First-principles data

## monoclinic PNO in Cc
r²SCAN results
distance from nitrogen to the closest atom in its first coordination shell: 1.552 Å
longest N–neighbour distance in the first coordination sphere: 1.555 Å

## monoclinic In2Al2N3Sb in Pm
r²SCAN results
distance from nitrogen to the closest atom in its first coordination shell: 1.849 Å
longest N–neighbour distance in the first coordination sphere: 2.003 Å

## γ-TaNO
r²SCAN results
distance from nitrogen to the closest atom in its first coordination shell: 1.910 Å
longest N–neighbour distance in the first coordination sphere: 2.209 Å

## anhydrous copper nitroprusside (FeCuC5N6O)
HSE results
remark: doubtful: two programs disagree under PBEsol
distance from nitrogen to the closest atom in its first coordination shell: 1.112 Å